First-principles data

Task: estimate the LAK on r2SCAN geometries result for 4H-SiC (P63mc) with In on 2.78% of the C sites (1.3×10²¹ cm⁻³) (periodic array of neutral dopants, site beside 4 Si (hexagonal), at the undoped r2SCAN lattice, site symmetry 3m, no spin-orbit coupling) (remark: not checked against measurements; another form is close in energy, and other methods may prefer it).
Answer: share of the conduction band edge on In 7.2 % and spin splitting of the conduction band edge (minority minus majority) 0.031 eV